First-principles data

tetragonal Ba₂Mg₂P₂O in I4/mmm, tetragonal | PBEsol | density 4.345 g/cm³ | mean distance to the nearest neighbour 2.506 Å | lattice constant a 4.308 Å | lattice constant c 16.53 Å | mean distance from the Mg site to its 2 nearest neighbours 2.154 Å